With HSE06, we obtain for the P_O defect in zincite (ZnO) (charge state q = 0, spin S = 1/2) a P–Zn distance to the 2 nearest Zn neighbors of 2.24 Å, a k_stretch(P–Zn) for the 2 nearest Zn atoms of 7.0 eV/Å², a separation between phosphorus and its 3rd closest neighbouring zinc atom of 2.25 Å, a k_stretch(P–Zn) for the 3rd nearest Zn of 7.9 eV/Å², a d(P–Zn) for the 4th nearest Zn atom of 2.31 Å and a P–Zn stretching force constant for the 4th nearest Zn atom of 4.6 eV/Å².